DFT results

C16 Al2Cu, Cd-for-Al substitution, substituted fraction x = 1/16
functional: MACE-MPA-0 (machine-learned potential)
ΔE_sub: 0.47 eV

Sn2GeSeTe2 (No. 156), (11-20) surface, film 8.7 angstroms in thickness
functional: WC
electron affinity: 3.91 eV

NiBr2 (No. 166), freestanding sheet, 2L
functional: DFT (LDA)
electron affinity: 5.63 eV

ordered Sn0.5Ge0.5F2 (No. 4)
functional: rVV10
cell volume per atom: 16.5 Å3/atom

MoPt2-type VPt2 (Immm), (001) surface, 4.2 Å film
functional: DFT-PBEsol
WF: 5.58 eV

HfTiGe2 (P21/m), (010) surface, 9.5 Å film
functional: PET-OMAD-S (machine-learned potential)
specific surface energy: 1.65 J m-2

thortveitite-type Cd2V2O7, (110) surface, film 16.3 angstroms in thickness
functional: DFT-PBEsol
mean nearest-neighbor separation: 1.803 Å
separation of the film's two opposite outermost atomic planes: 15.39 Å
shortest interatomic distance d_min: 1.694 Å

Ga2AlP3 (Imm2), (100) surface, 3.9 Å film
functional: DFT-PBE
remark: doubtful: it includes the strain energy of another functional's geometry
specific surface energy: 0.66 J m-2

Li6CdTl5 (P3m1), Ge substituting for Tl (site 5 of 5), 1 in 15
functional: DFT-PBEsol
mean density of states in a window of roughly ±0.4 eV centred on E_F: 0.335 states/eV per atom

CdInAlO4 (R3m), (11-20) surface, 8.3 Å film
functional: MACE-MPA-0 (machine-learned potential)
specific surface energy: 0.81 J m-2

BiSb5Se3Te6 (No. 8), freestanding sheet, number of layers: 1
functional: PBE+D3(BJ)
mean nearest-neighbor separation: 2.982 Å
thickness d from the bottommost to the topmost atom: 7.167 Å
lattice parameter a: 4.182 Å
b lattice parameter: 21.74 Å

Ta3CrTe8, freestanding sheet
functional: DFT-PBE
remark: not the ground state
total magnetic moment per atom: 0.22 μB per atom

InLiO (Cmmm), Pb substituting for In, under -0.8% of biaxial strain in the (110) plane (on the ordered crystal's own axes), 1 in 8
functional: DFT-PBEsol
ΔE_sub: 0.46 eV

CuGaS2 (No. 156), (11-20) surface, film 7.5 angstroms in thickness
functional: DFT-PBEsol
ionization potential: 5.24 eV

AuIn (No. 123), (110) surface, film 8.0 angstroms in thickness
functional: PBE+rVV10L
WF: 4.47 eV

NaAu2 (No. 141), at a (001) biaxial strain of -0.5%
functional: DFT-PBE
lattice parameter a: 5.587 Å
lattice parameter c: 7.989 Å

KAgBr2 (P-3m1), (10-10) surface, 11.0 Å film
functional: HSE06@PBE
ionization potential: 6.41 eV

YLuCl6, Te-for-Cl substitution in a sheet, substituted fraction x = 1/24
functional: HSE03
electron affinity: 5.41 eV

rutile GeO2 (P42/mnm), (100) surface, 11.1 Å film
functional: RPBE
calculated band gap: 2.11 eV
experiment: bulk GeO2 (rutile, P42/mnm): band gap = 4.6 eV

Zn3Sb2P4 (No. 215)
functional: SevenNet-0 (machine-learned potential)
cell volume per atom: 23.2 Å3/atom

CSi3 (No. 156), (11-20) surface, film 8.4 angstroms in thickness
functional: optB88-vdW
electron affinity: 4.56 eV

TaPbSe2 (No. 187)
functional: DFT (LDA)
Fermi velocity averaged over the Fermi surface: 5.136 10⁵ m/s

WMo3Ge4Si4 (P4mm), neutral Si vacancy (next to 4 Ge, 5 Mo and 1 Si), 24-atom cell, from the pure elements
functional: DFT (r2SCAN)
energy of formation: 2.46 eV

CaZn3Cu2 (No. 65)
functional: DFT-PBEsol
cell volume per atom: 15.9 Å3/atom